Computed values

1. Bi₃Te₄ (R-3m): optB86b-vdW ρ 7.86 g/cc, energy relative to competing phases 50 meV atom⁻¹, DOS at the Fermi level 0.49 per eV per atom
2. Rh₃SbTe (Cmcm): r2SCAN+rVV10 ΔEf -0.38 eV atom⁻¹
3. Ge₃TeSe₂ (C2/m), (001) facet: r2SCAN+rVV10 ionization potential (IP) 4.38 eV
4. monoclinic potassium chromium trifluoride: r2SCAN+U bulk modulus 55 GPa
5. Ir₅Nb (Cmmm): r2SCAN ρ 19.90 g/cc, energy relative to competing phases 40 meV atom⁻¹, atomization energy per atom 7.43 eV atom⁻¹, DOS at the Fermi level 0.57 per eV per atom
6. BiTbSe₃ (R3m): r2SCAN+D4 ΔEf -1.29 eV atom⁻¹
7. K₃BP₂ (C2/c): the study of doping limits (r2SCAN, against HSE06's band edges) n-type dopability limit below the conduction-band minimum (CBM) -0.01 eV, p-type Fermi-level pinning energy above the valence-band maximum -0.06 eV, minimum of the electron and hole doping limits -0.06 eV
8. W15Mo16Fe (F-43m): PBEsol largest site-resolved magnetic moment 2.24 Bohr magnetons, saturation magnetic polarisation Js 0.06 T, absolute DOS spin polarization at EF 11 %, magnetic energy difference ΔE = E_other − EFM (lowest-energy other order) 8 meV per magnetic atom
9. AlGaMg (Pnma), (100) facet: r2SCAN surface energy per unit area 0.83 J/m^2
10. tungstenite (tungsten disulfide) (P6₃/mmc), F-for-S substitution: the study of a defect (r2SCAN+rVV10, against HSE06's band edges) ΔEf of the defect at midgap under optimal growth conditions for its formation 1.84 eV
11. Al₄CdO₇ (C2/c): a calculation of effective masses (r2SCAN on HSE06's structure, without spin-orbit coupling) energy separation between the CBM and the opposite-spin conduction band edge 0.00 eV, energy of the next band above the CBM at the same k-point, relative to the CBM 2.54 eV, smallest separation ΔE_min to the next band for near-edge hole states 0.30 eV, lowest hole effective mass in any crystal direction 0.74 mₑ, abs(Ev↑ − Ev↓) 0.00 eV, splitting between the top two valence bands at the VBM 0.43 eV
12. lithium magnesium germanate (Pc), neutral Mg vacancy defect: r2SCAN vacancy-induced change in total magnetic moment 0.00 Bohr magnetons